Computed values

Hg3Cd3SeTe5 in P1, No. 1, V(Cd)^{×} center (site 3 of 3), 24 atoms per supercell / HSE06 / computed largest gap near E_F 0.508 eV / computed HOMO-LUMO gap 0.000 eV
MnZnF4 in P21/c / r²SCAN (remark: not the ground state) / volume per atom 12.3 Å³ per atom
BiSb3Te6 in P21/m, No. 11 / r²SCAN (remark: doubtful: it includes the strain energy of another functional's geometry) / ΔE_f -0.12 eV atom⁻¹
Mo5W2 in I4/mmm, No. 139, (001) facet, 11.0-Å-thick slab / vdW-DF3-opt1 / work function Φ 4.17 eV
CoAsO4 in C2/m, No. 12, nanosheet, N = 2 layers / r²SCAN / IP 7.79 eV
RhAgF6 in R-3, Sb substituting for Ag, 1 in 4 / r²SCAN (remark: doubtful) / energy of substitution -3.95 eV
CuSbSnS4 in Imma, No. 74 / LDA / DOS near E_F (about ±0.4 eV) 0.261 states/eV per atom
BiSnAs3S7 in Cm, No. 8 / r²SCAN (remark: doubtful: it includes the strain energy of another functional's geometry) / ΔE_f -0.17 eV atom⁻¹
Mo3W5Ta in P-1, No. 2 / r²SCAN / a 5.265 Å / lattice constant b 7.095 Å / lattice parameter c 8.260 Å
MgIrAgIn in F-43m, (110) surface, 4.6 Å film / HSE06 (remark: doubtful: it includes the strain energy of another functional's geometry) / surface energy per unit area 1.00 J m⁻²
SrGe2As2, nanosheet / HSEsol / IP 4.67 eV
InPtMg2Sr in I4mm, No. 107, (100) facet, 6.6-Å-thick slab / HSE06 (remark: doubtful: it includes the strain energy of another functional's geometry) / surface energy per unit area 0.79 J m⁻²
Hf5InN4 in C2/m, No. 12 / BEEF-vdW / DOS near E_F (about ±0.4 eV) 0.544 states/eV per atom
AlAg in P4/mmm, No. 123 / LDA / DOS near E_F (about ±0.2 eV) 0.339 states/eV per atom
VMo2NbS8 in Cm, neutral V-on-Mo antisite (site 1 of 2), 24-atom cell, from the pure elements / PET-OMat-S (machine-learned potential) (remark: doubtful: it includes the strain energy of another functional's geometry) / formation enthalpy 0.07 eV
LaIBr in P21/m, No. 11 / HSE06+D3(BJ) / DOS near E_F (about ±0.4 eV) 0.478 states/eV per atom